Computed values

Crystal; Space group; System; Functional; Result
Ni3AgCu2; P3m1, No. 156; -; PBEsol; "near-Fermi-level density of states (DOS, window half-width ≈ 0.2 eV) 1.041 states/eV per atom; spin polarisation in the vicinity of the Fermi level -55.71 %; maximum local spin moment 0.515 Bohr magnetons"
double perovskite Ba2CuOsO6; -; -3% (001) biaxial strain; SevenNet-l3i5 (machine-learned potential); volume per atom 14.2 Å³ per atom
Na2AlH5; P4/mmm, No. 123; +3.6% (110) biaxial strain; SevenNet-0 (machine-learned potential); "E(ε) − E(0) 4.207 meV atom⁻¹; average in-plane stress (tensile positive) 1.601 GPa"
CaPdSi; P2_1/c, No. 14; -; r2SCAN; ΔHf -0.82 eV per atom